{"formula": "Rb4GaI5", "sg": "No. 79", "case": "(100) face, 16.9 Å thick", "xc": "WC", "calculated lowest direct band-gap energy E_dir [eV]": 3.242}
{"formula": "Sr2Pd3Au3Ga2", "sg": "No. 12", "xc": "PBEsol", "reflectance (589 nm) [%]": 63.24, "extinction coefficient k at 193 nm": 1.269}
{"formula": "β-ZrSi", "sg": "No. 63", "xc": "TM", "electronic density of states near the Fermi level (within about 0.2 eV) [states/eV per atom]": 0.281, "Fermi-surface average of vF [10⁵ m/s]": 4.768}
{"formula": "TaZn3", "sg": "No. 194", "case": "(0001) face, 15.5 Å thick", "xc": "SevenNet-l3i5 (machine-learned potential)", "surface energy [J m⁻²]": 1.21}
{"formula": "Fe7InC2", "sg": "Fm-3m", "xc": "r2SCAN", "ΔHf [eV per atom]": 0.16}
{"formula": "Ruddlesden-Popper Ba2ZrO4", "sg": "No. 139", "xc": "HSEsol", "calculated widest gap in the density of states around EF [eV]": 4.549, "calculated E_LUMO − E_HOMO [eV]": 4.549}
{"formula": "MnCo2Si", "sg": "No. 123", "case": "Sb(Si) defect, 1-in-8 replacement", "xc": "r2SCAN", "electronic density of states near the Fermi level (within about 0.4 eV) [states/eV per atom]": 0.315, "DOS spin polarization near EF [%]": 85.13, "M_tot per cell [Bohr magnetons]": 41, "maximum site-projected spin moment [Bohr magnetons]": 3.265}
{"formula": "AuBiO2", "sg": "No. 11", "case": "(110) face, 9.2 Å thick", "xc": "HISS", "remark": "doubtful: it includes the strain energy of another functional's geometry", "surface energy [J m⁻²]": 0.86}
{"formula": "Rb2NaMnF6", "case": "(100) surface slab, t ≈ 12 Å, outermost F atoms replaced with Cl", "xc": "HSE06", "conduction band minimum below the vacuum level [eV]": 4.39}
{"formula": "Mg2ZnBN3", "sg": "No. 139", "xc": "MACE-MPA-0 (machine-learned potential)", "ΔHf [eV per atom]": -0.58}
{"formula": "Sr3Rh4Zn2", "sg": "No. 12", "xc": "rev-vdW-DF2", "remark": "doubtful: it includes the strain energy of another functional's geometry", "ΔHf [eV per atom]": -0.34}
{"formula": "Fe5Ni4Ir2Ga", "sg": "No. 1", "xc": "PBEsol", "density [g/cm³]": 11.52, "average distance from each atom to its closest neighbor [Å]": 2.482, "lattice parameter a [Å]": 4.377, "unit-cell parameter b [Å]": 5.122, "c [Å]": 6.730, "avg. distance from Ni to its 12 NNs [Å]": 2.537}
{"formula": "InGa2AlSb4", "sg": "No. 111", "case": "Ni(Ga) defect, 1-in-8 replacement", "xc": "r2SCAN", "substitutional energy [eV]": 1.59}
{"formula": "ZrTi2C3", "sg": "I4/mmm", "case": "(110) surface, 6.7 Å film", "xc": "PBEsol", "WF [eV]": 4.19}
{"formula": "Cs2OsO2Cl4", "sg": "I4/mmm", "case": "(100) surface, 10.8 Å film", "xc": "MACE-MPA-0 (machine-learned potential)", "surface energy [J m⁻²]": 0.10}
{"formula": "TiRuGe", "sg": "No. 62", "xc": "PBEsol", "electronic density of states near the Fermi level (within about 0.4 eV) [states/eV per atom]": 0.584}
{"formula": "Rb2NiSb2", "case": "(100) surface slab, ~7 Å thick, indexed on the ordered crystal's axes", "xc": "HSE06", "calculated lowest direct band-gap energy E_dir [eV]": 1.562}
{"formula": "MgIn2Se4", "sg": "No. 111", "case": "Sb(Se) defect, 1-in-16 replacement", "xc": "r2SCAN", "lattice parameter a [Å]": 5.844, "c [Å]": 6.001, "average distance from the dopant site to its 3 nearest neighbors [Å]": 2.800, "atomic volume change ΔΩ/Ω0 [%]": 1.932}
{"formula": "Co2Cu5", "sg": "No. 166", "case": "(11-20) face, 3.7 Å thick", "xc": "LDA", "remark": "doubtful: it includes the strain energy of another functional's geometry", "surface energy [J m⁻²]": 2.82}
{"formula": "MgVN2", "sg": "No. 166", "case": "(11-20) face, 7.2 Å thick", "xc": "HSE06", "electronic density of states near the Fermi level (within about 0.2 eV) [states/eV per atom]": 0.072, "DOS spin polarization near EF [%]": 46.14, "maximum site-projected spin moment [Bohr magnetons]": 1.064}
{"formula": "Rb2CuAgZn2S4", "sg": "No. 12", "xc": "HSE06", "V/N [Å³/atom]": 24.9}
{"formula": "Hf2RuSi2", "sg": "No. 127", "xc": "HSE06", "electronic density of states near the Fermi level (within about 0.4 eV) [states/eV per atom]": 0.285}
{"formula": "MgZnTe2", "sg": "No. 62", "case": "(001) face, 11.5 Å thick", "xc": "HSE06", "conduction band minimum below the vacuum level [eV]": 2.80}
{"formula": "Ga4AlP3As2", "sg": "No. 8", "case": "neutral Al(As) defect (next to 2 Al and 2 Ga), supercell of 30 atoms", "xc": "PBEsol+D3(BJ)", "remark": "doubtful", "M_tot per cell [Bohr magnetons]": 0.482, "maximum site-projected spin moment [Bohr magnetons]": 0.045}